gas-phase dissociation SiMe2(nBu) → SiMe2 + nBu / PBE0-D3(BJ)//ωB97X-D3(BJ) (remark: not checked against measurements) / bond cleavage energy at 0 K: 2.66 eV
the gas-phase reaction Ge(OMe)2 → Ge(OMe) + OMe / PBE0-D3(BJ) / length of the Ge-O bond to the dissociating ligand before dissociation: 1.793 Å / Σ(Wiberg-Mayer bond orders) to the leaving ligand: 0.89 / relaxed force constant (1/compliance constant) of the scissile bond: 334 N/m / Q_Bader(L), L = leaving ligand, reactant geometry: -0.65 e / vertical bond dissociation energy, electronic energy only: 386 kJ mol⁻¹